1. monoclinic Ga2Cr2Se3S3 (Cm, #8): optB88-vdW (remark: doubtful: it includes the strain energy of another functional's geometry) CrGaSe3–CrGaS3 mixing energy (Cmc21 endmembers as reference) 11.92 meV/atom